MACE-MPA-0 (machine-learned potential) gives Y3RhPd2Ga3 in No. 189 a G_VRH of 30.33 GPa, an isotropic Young's modulus in the Voigt–Reuss–Hill (VRH) scheme of 81.80 GPa, a C11 of 138.4 GPa, a C12 of 69.72 GPa, a C13 of 82.05 GPa and a C33 of 88.95 GPa.

SevenNet-0+D3(BJ) (machine-learned potential) gives CuAgC8N6 in No. 8 a G_VRH of 6.86 GPa, an isotropic Young's modulus in the Voigt–Reuss–Hill (VRH) scheme of 18.96 GPa, an ω_max(Γ) of the simulation cell of 2280 cm^-1, a mixing enthalpy with respect to Ima2 AgC4N3 and Ima2 CuC4N3 of 0.958 meV per atom and a Poisson's ratio (Voigt–Reuss–Hill average) of 0.382.

PET-OMat-S (machine-learned potential) gives ordered Mg0.25Cd0.75S0.5Te0.5 in No. 8 a G_VRH of 15.35 GPa, an isotropic Young's modulus in the Voigt–Reuss–Hill (VRH) scheme of 41.10 GPa, a Poisson's ratio (Voigt–Reuss–Hill average) of 0.338, a polycrystalline longitudinal elastic wave velocity vl of 3.655 km s⁻¹, a polycrystalline transverse sound velocity of 1.806 km s⁻¹ and a Debye temperature derived from elastic moduli of 194.2 K.

Stillinger-Weber (force field) predicts that ordered CdSe0.25S0.5Te0.25 in No. 8 has a G_VRH of 31.14 GPa, an isotropic Young's modulus in the Voigt–Reuss–Hill (VRH) scheme of 78.30 GPa, an ω_max(Γ) of the simulation cell of 357.4 cm^-1, a mixing enthalpy with respect to Cm Cd4Se3Te and Cm Cd4S3Te of 1.258 meV per atom, a Poisson's ratio (Voigt–Reuss–Hill average) of 0.257 and a polycrystalline longitudinal elastic wave velocity vl of 4.197 km s⁻¹.

MACE-MPA-0 (machine-learned potential) predicts that Cu4In2SnBi in No. 25 has a G_VRH of 19.23 GPa, an isotropic Young's modulus in the Voigt–Reuss–Hill (VRH) scheme of 52.51 GPa, an ω_max(Γ) of the simulation cell of 202.0 cm^-1, a mixing enthalpy with respect to Pmm2 Cu4Sn3Bi and Pmm2 Cu4In3Bi of -3.530 meV per atom, a Poisson's ratio (Voigt–Reuss–Hill average) of 0.365 and a polycrystalline longitudinal elastic wave velocity vl of 3.268 km s⁻¹.

PET-OMAD-S (machine-learned potential) predicts that ordered Ga0.125Al0.875P0.875As0.125 in No. 8 has a G_VRH of 42.15 GPa, an isotropic Young's modulus in the Voigt–Reuss–Hill (VRH) scheme of 107.6 GPa, a Poisson's ratio (Voigt–Reuss–Hill average) of 0.276 and an empirical Vickers hardness estimate of 6.365 GPa.

CHGNet 0.3.0 (machine-learned potential) predicts that FeCuSbAsO6 in No. 146 has a G_VRH of 21.72 GPa, an isotropic Young's modulus in the Voigt–Reuss–Hill (VRH) scheme of 61.22 GPa, a C11 of 159.4 GPa, a C12 of 127.0 GPa, a C13 of 88.62 GPa and a C33 of 121.1 GPa.

PET-OMat-S (machine-learned potential) gives KRhSeS in No. 12 a G_VRH of 30.60 GPa, an isotropic Young's modulus in the Voigt–Reuss–Hill (VRH) scheme of 77.77 GPa, an ω_max(Γ) of the simulation cell of 293.4 cm^-1, a mixing enthalpy with respect to P-3m1 KRhSe2 and P-3m1 KRhS2 of 11.05 meV per atom, a Poisson's ratio (Voigt–Reuss–Hill average) of 0.271 and a polycrystalline longitudinal elastic wave velocity vl of 4.527 km s⁻¹.

SevenNet-0 (machine-learned potential) gives Mg5Pt6Al in Immm a G_VRH of 26.53 GPa, an isotropic Young's modulus in the Voigt–Reuss–Hill (VRH) scheme of 74.46 GPa, a Poisson's ratio (Voigt–Reuss–Hill average) of 0.404, a polycrystalline longitudinal elastic wave velocity vl of 3.755 km s⁻¹, a polycrystalline transverse sound velocity of 1.510 km s⁻¹ and a Debye temperature derived from elastic moduli of 203.4 K.

PET-OMat-S (machine-learned potential) predicts that MoCo3Si3Ge in No. 1 has a G_VRH of 79.06 GPa, an isotropic Young's modulus in the Voigt–Reuss–Hill (VRH) scheme of 206.3 GPa, an ω_max(Γ) of the simulation cell of 430.8 cm^-1, a mixing enthalpy with respect to R3 MoCo3Si4 and R3 MoCo3Ge4 of 16.77 meV per atom, a Poisson's ratio (Voigt–Reuss–Hill average) of 0.305 and a polycrystalline longitudinal elastic wave velocity vl of 6.278 km s⁻¹.

MACE-MPA-0 (machine-learned potential) predicts that MgZn2Cd3SeSTe4 in No. 8 has a G_VRH of 15.00 GPa, an isotropic Young's modulus in the Voigt–Reuss–Hill (VRH) scheme of 40.09 GPa, an ω_max(Γ) of the simulation cell of 252.7 cm^-1, a mixing enthalpy with respect to Cm Mg3Cd3SeSTe4 and Cm Zn3Cd3SeSTe4 of 5.799 meV per atom, a Poisson's ratio (Voigt–Reuss–Hill average) of 0.337 and a polycrystalline longitudinal elastic wave velocity vl of 3.501 km s⁻¹.

SevenNet-l3i5 (machine-learned potential) predicts that CaPtPdGa5 in No. 44 has a G_VRH of 12.04 GPa, an isotropic Young's modulus in the Voigt–Reuss–Hill (VRH) scheme of 34.17 GPa, a Poisson's ratio (Voigt–Reuss–Hill average) of 0.419, a polycrystalline longitudinal elastic wave velocity vl of 3.345 km s⁻¹, a polycrystalline transverse sound velocity of 1.250 km s⁻¹ and a Debye temperature derived from elastic moduli of 159.4 K.

EAM (force field) gives TaW5 in No. 12 a G_VRH of 139.4 GPa, an isotropic Young's modulus in the Voigt–Reuss–Hill (VRH) scheme of 359.7 GPa, a Poisson's ratio (Voigt–Reuss–Hill average) of 0.290, a polycrystalline longitudinal elastic wave velocity vl of 5.001 km s⁻¹, a polycrystalline transverse sound velocity of 2.717 km s⁻¹ and a Debye temperature derived from elastic moduli of 357.2 K.

HISS gives SrInAlS4 in No. 125 a G_VRH of 20.94 GPa, an isotropic Young's modulus in the Voigt–Reuss–Hill (VRH) scheme of 52.91 GPa, a C11 of 60.08 GPa, a C12 of 19.50 GPa, a C13 of 17.53 GPa and a C33 of 119.3 GPa.

Stillinger-Weber (force field) predicts that ordered Hg0.4Zn0.6Te in No. 160 has a G_VRH of 17.75 GPa, an isotropic Young's modulus in the Voigt–Reuss–Hill (VRH) scheme of 47.49 GPa, a C11 of 79.33 GPa, a C12 of 38.48 GPa, a C13 of 33.35 GPa and a C33 of 71.44 GPa.

HSE06 gives BeCd3SeTe3 in No. 8 a G_VRH of 17.81 GPa, an isotropic Young's modulus in the Voigt–Reuss–Hill (VRH) scheme of 47.16 GPa, a Poisson's ratio (Voigt–Reuss–Hill average) of 0.324, a polycrystalline longitudinal elastic wave velocity vl of 3.505 km s⁻¹, a polycrystalline transverse sound velocity of 1.790 km s⁻¹ and a Debye temperature derived from elastic moduli of 191.8 K.

PET-OMat-S (machine-learned potential) predicts that PbCdSn2Te4 in No. 12 has a G_VRH of 13.96 GPa, an isotropic Young's modulus in the Voigt–Reuss–Hill (VRH) scheme of 37.49 GPa, a Poisson's ratio (Voigt–Reuss–Hill average) of 0.343, a polycrystalline longitudinal elastic wave velocity vl of 2.929 km s⁻¹, a polycrystalline transverse sound velocity of 1.431 km s⁻¹ and a Debye temperature derived from elastic moduli of 150.0 K.

PET-OMat-S (machine-learned potential) gives In4Ga2SbP5 in C2/m a G_VRH of 27.11 GPa, an isotropic Young's modulus in the Voigt–Reuss–Hill (VRH) scheme of 71.30 GPa, an ω_max(Γ) of the simulation cell of 232.2 cm^-1, a Poisson's ratio (Voigt–Reuss–Hill average) of 0.315, a polycrystalline longitudinal elastic wave velocity vl of 4.176 km s⁻¹ and a polycrystalline transverse sound velocity of 2.170 km s⁻¹.

PET-OMat-S (machine-learned potential) gives NaBeP in No. 129 a G_VRH of 35.97 GPa, an isotropic Young's modulus in the Voigt–Reuss–Hill (VRH) scheme of 86.59 GPa, a C11 of 126.2 GPa, a C12 of 22.51 GPa, a C13 of 23.26 GPa and a C33 of 66.45 GPa.

PBEsol gives Cs2PtIClBr2 in No. 6 a G_VRH of 5.74 GPa, an isotropic Young's modulus in the Voigt–Reuss–Hill (VRH) scheme of 14.31 GPa, an ω_max(Γ) of the simulation cell of 307.1 cm^-1, a mixing enthalpy with respect to Pmm2 Cs2PtCl2Br2 and Pmm2 Cs2PtI2Br2 of 1.198 meV per atom, a Poisson's ratio (Voigt–Reuss–Hill average) of 0.247 and a polycrystalline longitudinal elastic wave velocity vl of 1.934 km s⁻¹.

MACE-MPA-0 (machine-learned potential) gives ordered Ta0.5Nb0.5N in No. 156 a G_VRH of 176.1 GPa, an isotropic Young's modulus in the Voigt–Reuss–Hill (VRH) scheme of 450.9 GPa, a C11 of 632.8 GPa, a C12 of 241.2 GPa, a C13 of 208.0 GPa and a C33 of 521.3 GPa.

MACE-MPA-0+D3(BJ) (machine-learned potential) predicts that ZrICl in No. 12 has a G_VRH of 18.74 GPa, an isotropic Young's modulus in the Voigt–Reuss–Hill (VRH) scheme of 46.70 GPa and a Poisson's ratio (Voigt–Reuss–Hill average) of 0.246.

rigid-ion Morse (force field) gives Sr4SiGeO8 in F222 a G_VRH of 25.93 GPa, an isotropic Young's modulus in the Voigt–Reuss–Hill (VRH) scheme of 68.98 GPa, an ω_max(Γ) of the simulation cell of 880.0 cm^-1, a mixing enthalpy with respect to Fddd Sr2GeO4 and Fddd Sr2SiO4 of 2.311 meV per atom, a Poisson's ratio (Voigt–Reuss–Hill average) of 0.330 and a polycrystalline longitudinal elastic wave velocity vl of 4.905 km s⁻¹.

EAM (force field) gives Ni2PtAg5 in Cmmm a G_VRH of 43.84 GPa, an isotropic Young's modulus in the Voigt–Reuss–Hill (VRH) scheme of 118.4 GPa, an ω_max(Γ) of the simulation cell of 204.1 cm^-1, a mixing enthalpy with respect to Cmmm Pt3Ag5 and Cmmm Ni3Ag5 of -2.508 meV per atom, a Poisson's ratio (Voigt–Reuss–Hill average) of 0.351 and a polycrystalline longitudinal elastic wave velocity vl of 4.065 km s⁻¹.